DFT results

Bi2Au9Ca (P63/mmc) / r²SCAN / lightness (L*) 79 / colour parameter a* 0.00 / b* value 4 / CIELAB chroma C* 4
PbZnYb (P63mc) / r²SCAN / lightness (L*) 83 / colour parameter a* -7 / b* value -2 / CIELAB chroma C* 7
AuNbTi2N (P4/mmm) / r²SCAN / lightness (L*) 80 / colour parameter a* 0.00 / b* value 3 / CIELAB chroma C* 3
Zn17NbSc (R3m) / r²SCAN / lightness (L*) 79 / colour parameter a* 1 / b* value -1 / CIELAB chroma C* 1
Pd2CaSr2 (Immm) / r²SCAN / lightness (L*) 75 / colour parameter a* 2 / b* value 12 / CIELAB chroma C* 12
Au3CuCa4 (Pmm2) / r²SCAN / lightness (L*) 77 / colour parameter a* -1 / b* value 5 / CIELAB chroma C* 5
Ba4InSn3 (Pmm2) / r²SCAN / lightness (L*) 72 / colour parameter a* 1 / b* value 0.00 / CIELAB chroma C* 1
AlMn2Si (I4/mmm) / r²SCAN / lightness (L*) 76 / colour parameter a* 0.00 / b* value 1 / CIELAB chroma C* 1
LaNi3Au2 (P6/mmm) / r²SCAN / lightness (L*) 80 / colour parameter a* 1 / b* value 5 / CIELAB chroma C* 5
IrRu2W (Cmcm) / r²SCAN / lightness (L*) 82 / colour parameter a* -1 / b* value -1 / CIELAB chroma C* 2
Sn2Ni4Ca (I4/mcm) / r²SCAN / lightness (L*) 69 / colour parameter a* 3 / b* value 2 / CIELAB chroma C* 3
InAu3 (I4/mmm) / r²SCAN / lightness (L*) 89 / colour parameter a* 0.00 / b* value 6 / CIELAB chroma C* 6
Nb2TaC3 (C2/m) / r²SCAN / lightness (L*) 73 / colour parameter a* 4 / b* value 16 / CIELAB chroma C* 17
AlCr2Se4 (Fd-3m) / r²SCAN / lightness (L*) 59 / colour parameter a* -7 / b* value 8 / CIELAB chroma C* 11
AlGa2Sc2 (Fdd2) / r²SCAN / lightness (L*) 76 / colour parameter a* 4 / b* value 7 / CIELAB chroma C* 8
Pd6BaSb4 (P-6m2) / r²SCAN / lightness (L*) 74 / colour parameter a* 5 / b* value 7 / CIELAB chroma C* 9
LaScPd2Sn2 (P-3m1) / r²SCAN / lightness (L*) 72 / colour parameter a* -4 / b* value -1 / CIELAB chroma C* 4
Zn3PtLa2Ge4 (P-4m2) / r²SCAN / lightness (L*) 81 / colour parameter a* 0.00 / b* value 2 / CIELAB chroma C* 2
RhMg2Ca8 (C2/m) / r²SCAN / lightness (L*) 83 / colour parameter a* -2 / b* value 10 / CIELAB chroma C* 10
ZnCu2Hf (Fm-3m) / r²SCAN / lightness (L*) 74 / colour parameter a* 10 / b* value 18 / CIELAB chroma C* 21
ZnPtIrLa2 (P4/nmm) / r²SCAN / lightness (L*) 77 / colour parameter a* 3 / b* value 2 / CIELAB chroma C* 4
Ga2Cu2Ba3 (C2/m) / r²SCAN / lightness (L*) 78 / colour parameter a* 1 / b* value 10 / CIELAB chroma C* 10
In2AgHf (P4/mmm) / r²SCAN / lightness (L*) 80 / colour parameter a* 2 / b* value 0.00 / CIELAB chroma C* 2
Rh5Zr2Sb (Pbam) / r²SCAN / lightness (L*) 79 / colour parameter a* 0.00 / b* value 1 / CIELAB chroma C* 1
ordered Mg3In1.5Al0.5 (P-3m1) / r²SCAN / lightness (L*) 94 / colour parameter a* 0.00 / b* value -1 / CIELAB chroma C* 1
Ni4YAs2 (R-3m) / r²SCAN / lightness (L*) 74 / colour parameter a* 4 / b* value 10 / CIELAB chroma C* 11
Co8Mn (I4/mmm) / r²SCAN / lightness (L*) 83 / colour parameter a* 1 / b* value 5 / CIELAB chroma C* 5
Zr3Ni3Zn (Cmcm) / r²SCAN / lightness (L*) 79 / colour parameter a* 0.00 / b* value 1 / CIELAB chroma C* 1
Sn4Ga4In3 (Amm2) / r²SCAN / lightness (L*) 95 / colour parameter a* 0.00 / b* value 0.00 / CIELAB chroma C* 0.00
Tc7U4Si6 (Im-3m) / r²SCAN / lightness (L*) 81 / colour parameter a* -1 / b* value 3 / CIELAB chroma C* 3
Pt8LaSrB2 (P6/mmm) / r²SCAN / lightness (L*) 80 / colour parameter a* 3 / b* value 4 / CIELAB chroma C* 5
Zn4Rh5Nb (P4/mmm) / r²SCAN / lightness (L*) 78 / colour parameter a* -1 / b* value 2 / CIELAB chroma C* 3